Simulation summary

CdRb₂O₂ (No. 60) | HSE06 | calculated band gap Eg 2.68 eV
SnZr₂C MAX phase | r²SCAN | electrical resistivity due to phonon scattering at room temperature in the direction of highest conductivity, calculated with r²SCAN 14.10 μΩ·cm
Sc₃GeSe₂ (No. 71) | r²SCAN | electron–phonon coupling constant times mean square phonon energy (r2SCAN, including any spin–orbit correction) 126 meV² | ω_log 21.8 meV
TaCa₅N₅ (No. 57) | AMSET (on r2SCAN's bands) | μn (photodiode) 76.8 cm² V⁻¹ s⁻¹ | hole mobility in the photodiode 2.1 cm² V⁻¹ s⁻¹
La2Rh4Zn3 (Cmce) | r²SCAN | mean atomic volume 17.9 Å³ per atom
SnTa2Se4 (Imm2) | r2SCAN+rVV10 | shear modulus G 31 GPa | elastic modulus 77 GPa
HfNF (No. 14), temperature: 300 | Boltzmann equation in the hybrid HSE06 | orientationally averaged κph at room temperature from the BTE with HSE06 force constants 4.70 W/(m K) | lattice contribution to the thermal conductivity at room temperature, minimized over direction (Boltzmann equation, HSE06 hybrid functional) 2.55 W/(m K) | κph anisotropy ratio (max/min, 300 K, HSE06-BTE) 2.53 | average phonon broadening relative to mode frequency at room temperature from the BTE with the HSE06 hybrid functional 3.42 % | relative coherence contribution to the lattice thermal conductivity at room temperature (BTE, HSE06) 10.32 %
BeCu₂SiTe₄ (No. 82) | r2SCAN+rVV10 | highest principal lattice thermal conductivity (LTC) at room temperature from an r2SCAN phonon BTE calculation 12.65 W/(m K)